Computed values

Crystal; Symmetry; Case; Functional; Result
Zr4Ta5Os2Al; Amm2; partner: GaN(10-10); r2SCAN; work of adhesion to GaN(10−10) by r2SCAN 2.76 J/m²
HfRu2PdIn2; P4/mmm; partner: GaN(10-10); r2SCAN; "work of adhesion to GaN(10−10) by r2SCAN 1.65 J/m²; wetting ratio with GaN(10−10) by r2SCAN 0.57"